Calculated properties

| crystal | symmetry | case | method | remark | result |
|---|---|---|---|---|---|
| In9Mg2Sr | P4/mmm | - | HSE06 | - | mean density of states in a window of roughly ±0.4 eV centred on EF 0.398 states/eV per atom |
| K3SiTe3 | C2/m | point defect Va_Si^{×}, simulation box of 28 atoms | HSE06 | - | average outward movement of the atoms coordinating the defect site 0.231 Å; max. displacement of host atoms 1.110 Å |
| CoIr2(1 0 1) surface | I4/mmm | slab thickness = 10.3 Å | PBEsol | - | surface formation energy 3.06 J m⁻² |
| CoFe6(0001) surface | R-3m | slab thickness = 5.7 Å | HSE06 | - | computed energy band gap 0.00 eV |
| WTaSi4 | C2/m | point defect Va_Ta^{×}, 36-atom host supercell, chemical potentials taken from the elemental phases | PET-OMat-S (machine-learned potential) | - | ΔEf 4.36 eV |
| HgCd2SSe2(1 0 0) surface | I-4m2 | slab thickness = 8.5 Å | HSE06 | - | computed smallest direct gap 1.823 eV |
| Cu4Ge2Te5Se | P1 | - | r2SCAN | - | mean atomic volume 25.9 Å³/atom |
| Ni2PdCo(1 0 0) surface | I-4m2 | slab thickness = 5.4 Å | HSE06 | doubtful: it includes the strain energy of another functional's geometry | surface formation energy 1.36 J m⁻² |
| ε-Al8Fe5 | - | - | SCAN | doubtful: it includes the strain energy of another functional's geometry | formation energy per atom -0.30 eV per atom |
| VZr2Te6 | - | point defect Va_Te^{×} (next to 3 Zr) in a sheet, simulation box of 27 atoms | PBEsol | doubtful | work function φ 4.72 eV |
| Sn2RhLa(0 0 1) surface | Cmcm | slab thickness = 4.6 Å | r2SCAN | - | mean density of states in a window of roughly ±0.2 eV centred on EF 0.768 states/eV per atom |
| CrCs4Te4(1 1 0) surface | I-42m | slab thickness = 21.2 Å | r2SCAN | - | maximum atom-resolved spin moment 2.771 μ_B |
| Mo2CaSrO8 | I-4 | - | r2SCAN | - | bulk modulus B0 79 GPa |
| BiZrY | I4/mmm | point defect Pb_Bi, 1/10 substitution | r2SCAN | - | substitution energy E_sub 0.47 eV |
| CuLi6B4O10 | P1 | point defect Va_Li^{×} (site 6 of 6), simulation box of 42 atoms | HSE06 | doubtful | computed largest eigenvalue gap in the neighborhood of the Fermi level 2.409 eV |
| Al3CuAgPt | Pmm2 | point defect Al_Cu^{×}, 24-atom host supercell, chemical potentials taken from the elemental phases | PBEsol | - | ΔEf 0.31 eV |
| In6N2P3Sb | Pm | point defect Si_P (site 2 of 3), 1/6 substitution | r2SCAN | - | substitution energy E_sub 1.80 eV |
| InAl3P2Sb2 | R3m | - | PBEsol+D3 | - | computed smallest direct gap 0.493 eV |
| Hf2Sc7 | P-31m | - | r2SCAN | - | formation energy per atom 0.07 eV per atom |
| LaRb3Cl6(0 1 0) surface | C2/m | slab thickness = 12.0 Å | HSE06 | - | E_vac − E_VBM 7.95 eV |
| Ni3PdB2 | Fmm2 | - | HSE06 | - | mean density of states in a window of roughly ±0.4 eV centred on EF 0.320 states/eV per atom |
| RuNi2Cu | P-6m2 | (11-20) surface, 7.7 Å film | r2SCAN | - | mean density of states in a window of roughly ±0.2 eV centred on EF 1.356 states/eV per atom |
| Ga4In2Te5Se | - | point defect I_Te (site 3 of 5) in a sheet, 1/15 substitution | PBEsol | doubtful | work function φ 3.67 eV |
| TiMo4 | R-3m | Ta substituting for Ti, 1 in 7 | r2SCAN | - | a-axis length 4.453 Å; c-axis lattice parameter 13.69 Å; ⟨dNN⟩ (dopant site, 14-fold coordination) 2.918 Å; lattice volume change on a per-atom basis 0.408 % |